Simulation summary

rhombohedral lanthanum oxyfluoride (R-3m, rhombohedral) by HSE -> calculated least direct gap 5.87 eV
GaEuNaS3 (C2/m, monoclinic) by r²SCAN -> volume 23.9 Å³ per atom
Tc2LaKO6 (P4/mmm, tetragonal) by r²SCAN -> density 6.28 g/cm³, energy above competing phases -65 meV/atom, cohesive energy 5.76 eV/atom
CsSrLuCl6 (R3) by GGA-PBE -> density 3.09 g/cm³, energy above competing phases 34 meV/atom, cohesive energy 3.99 eV/atom
SrP2N4 (I-4, tetragonal) by r²SCAN -> density 3.77 g/cm³, cohesive energy 4.92 eV/atom
V3Li5O8 (C2/c, monoclinic) by PBEsol+U -> static permittivity 28.2
LuCd2TaO6 (R3) by r²SCANh -> energy of formation -2.60 eV per atom
PaLaO4 (I4_1/amd, tetragonal) by r²SCAN -> density 8.56 g/cm³, energy above competing phases 36 meV/atom, cohesive energy 7.56 eV/atom